DFT results

| Formula | Space group | Functional | Result |
|---|---|---|---|
| half-Heusler BiMgCu | F-43m, no. 216 | DFT-LDA | average volume per atom 21 A^3/atom |
| CaAg2Se2 | P-3m1 | PET-OMAD-S (machine-learned potential) | average volume per atom 22 A^3/atom |
| Nd2O3 | C2/m | GGA-PBEsol | magnetic moment per atom 0.0 μB per atom |
| niobium tungsten vanadium carbide Nb2W2VC5 | P3m1, no. 156 | r2SCAN meta-GGA | intrinsic resistivity at 300 K 78 μΩ·cm |
| gallium aluminum arsenide GaAl5As6 | C222, no. 21 | r2SCAN meta-GGA | average volume per atom 23 A^3/atom |
| NbRuRhAl | P4mm | DFT-LDA | density of states N(E) averaged over approximately E_F ± 0.2 eV 0.655 states/eV per atom; average v_F 4.047 10⁵ m/s |
| ScGaN2 | P1 | HSE06 hybrid DFT | theoretical band gap 3.9 eV |
| tantalum silicide Ta3Si4 | I4/mmm, no. 139 | r2SCAN meta-GGA | theoretical band gap 0.0 eV |